Simulation summary

| Crystal | Symmetry | Method | Calculated density [g/cm3] | E_hull (compound itself excluded from the hull) [meV per atom] | Cohesive energy of the solid [eV atom⁻¹] |
|---|---|---|---|---|---|
| InAl3O6 | R3 | r2SCAN | 5.15 | 63 | 5.90 |